Calculated properties

crystal	method	result
Fd-3m MgAl2O4(110) grown on Fddd Ag2SeO4(011)	r2SCAN+rVV10	interfacial work of separation 1.42 J m-2; smallest cross-interface atomic separation 1.89 Å; dipole potential step across the interface 1.13 eV
C2/m CuAl(001) grown on I-42d AgGaS2(101)	r2SCAN+rVV10	smallest cross-interface atomic separation 2.26 Å; dipole potential step across the interface -0.25 eV